Calculations on a magnesium adatom on nickel (100) with RPBE yield a distance to the nearest Ni atom (at its lowest site) of 2.59 Å, a height above the clean surface's outermost atom (at its lowest site) of 1.88 Å, a Bader charge (at its lowest site) of 1.16 e and a magnitude of its Hirshfeld spin moment (at its lowest site) of 0.04 μB.